Computed values

Ti₂VSi₃ [Amm2], (010) in-plane biaxial strain of +0.5%; LAK; electronic DOS in a window of about ±0.2 eV centered on the Fermi energy 0.505 states/eV per atom
CaAu₄Sb₂ [R3̄m]; r2SCAN+rVV10; electronic DOS in a window of about ±0.2 eV centered on the Fermi energy 0.206 states/eV per atom
MgAuP [P6₃/mmc]; rSCAN; electronic DOS in a window of about ±0.2 eV centered on the Fermi energy 0.152 states/eV per atom
Fe3Ni [Cmmm]; rMS-RPBEl; electronic DOS in a window of about ±0.2 eV centered on the Fermi energy 0.859 states/eV per atom; mean carrier speed at the Fermi energy 3.421 10⁵ m/s; degree of spin polarisation around EF -28.79 %; maximum local spin moment 2.563 μB
BaMg2Au2 [I4/mmm]; PBEsol; electronic DOS in a window of about ±0.2 eV centered on the Fermi energy 0.484 states/eV per atom
BaMgAuSi₂ [I4̄m2]; LDA; electronic DOS in a window of about ±0.2 eV centered on the Fermi energy 0.288 states/eV per atom
Lu₂ZnNi₂ [Immm], under uniaxial strain of -4.5% in the [100] direction, other dimensions fixed; HSE06; electronic DOS in a window of about ±0.2 eV centered on the Fermi energy 0.478 states/eV per atom; total energy per atom referenced to zero strain 19.30 meV atom⁻¹; uniaxial normal stress (compression negative) -8.098 GPa
W₂MnPtNi₂ [P4mm]; vdW-DF-cx (remark: not the ground state); electronic DOS in a window of about ±0.2 eV centered on the Fermi energy 0.944 states/eV per atom; degree of spin polarisation around EF 5.28 %; maximum local spin moment 2.621 μB
SrZnSn₂ [Cmcm]; MS-PBEl; electronic DOS in a window of about ±0.2 eV centered on the Fermi energy 0.275 states/eV per atom
beta-ZrSi [Cmcm], -1% uniaxial strain along [001]; r2SCAN; electronic DOS in a window of about ±0.2 eV centered on the Fermi energy 0.252 states/eV per atom; mean carrier speed at the Fermi energy 5.166 10⁵ m/s; total energy per atom referenced to zero strain 1.075 meV atom⁻¹; uniaxial normal stress (compression negative) -2.040 GPa
W4Mo3 [I4/mmm], +2% uniaxial strain along [110]; r2SCAN (remark: doubtful); electronic DOS in a window of about ±0.2 eV centered on the Fermi energy 0.444 states/eV per atom
PtB [I4/mmm], shear strain of +3.6% between the [110] and [001] directions; r2SCAN; electronic DOS in a window of about ±0.2 eV centered on the Fermi energy 0.092 states/eV per atom; total energy per atom referenced to zero strain 3.345 meV atom⁻¹; shear stress τ 2.171 GPa
Mn2FePd6 [Fmmm], +1.5% shear strain between [100] and [010]; PBEsol (remark: not the ground state); electronic DOS in a window of about ±0.2 eV centered on the Fermi energy 0.858 states/eV per atom; degree of spin polarisation around EF -30.93 %; maximum local spin moment 3.665 μB; total energy per atom referenced to zero strain 0.943 meV atom⁻¹; shear stress τ 1.412 GPa
BiP [C2/m], at 0.5 gigapascals; HSE06; electronic DOS in a window of about ±0.2 eV centered on the Fermi energy 0.214 states/eV per atom; mean carrier speed at the Fermi energy 12.62 10⁵ m/s
CdO [Pm-3m], at 6 GPa; vdW-DF-cx; electronic DOS in a window of about ±0.2 eV centered on the Fermi energy 0.253 states/eV per atom; mean carrier speed at the Fermi energy 1.647 10⁵ m/s
HfTi₂CrC₄ [C2/m]; r2SCAN+rVV10; electronic DOS in a window of about ±0.2 eV centered on the Fermi energy 0.279 states/eV per atom; degree of spin polarisation around EF 53.29 %; maximum local spin moment 1.979 μB
MgTi₂B₆ [P6/mmm]; SCAN; electronic DOS in a window of about ±0.2 eV centered on the Fermi energy 0.193 states/eV per atom
Ti2MoCu [Fm-3m]; AM05; electronic DOS in a window of about ±0.2 eV centered on the Fermi energy 0.802 states/eV per atom; mean carrier speed at the Fermi energy 3.614 10⁵ m/s
CrFeCo₄Al₂ [R3̄m]; PBEsol+SOC; electronic DOS in a window of about ±0.2 eV centered on the Fermi energy 0.609 states/eV per atom; maximum local spin moment 2.693 μB; largest single-atom μ_orb (magnitude) 0.051 μB
CoGaGe [P4/nmm]; BLYP; electronic DOS in a window of about ±0.2 eV centered on the Fermi energy 0.418 states/eV per atom; degree of spin polarisation around EF 21.32 %; maximum local spin moment 0.497 μB
RhHf [Pm3̄m]; r2SCAN+SOC; electronic DOS in a window of about ±0.2 eV centered on the Fermi energy 0.865 states/eV per atom
Mn₂CoMg [F4̄3m]; SOGGA (remark: not the ground state); electronic DOS in a window of about ±0.2 eV centered on the Fermi energy 0.731 states/eV per atom; mean carrier speed at the Fermi energy 1.518 10⁵ m/s; degree of spin polarisation around EF 22.91 %; Hill-averaged shear modulus GH 30.76 GPa; Young's modulus (Voigt–Reuss–Hill average) 85.63 GPa; stiffness matrix element C11 144.6 GPa
CaCu₄In [F4̄3m], at 2 gigapascals; r2SCAN; electronic DOS in a window of about ±0.2 eV centered on the Fermi energy 0.428 states/eV per atom
Pu₂Rh₂In [P4/mbm], shear strain of +1.5% between the [110] and [001] directions; HSE06; electronic DOS in a window of about ±0.2 eV centered on the Fermi energy 0.396 states/eV per atom; degree of spin polarisation around EF 10.79 %; maximum local spin moment 4.679 μB